First-principles data

SiCl2 on the Si-terminated (10-12) surface of TaSi2 / RPBE//rev-vdW-DF2 (remark: the same calculation in rev-vdW-DF2 missed its lab check) / adsorption energy (negative if bound): -1.36 eV / formation energy (against HCl(g), SiH4(g) and H2(g)): -1.44 eV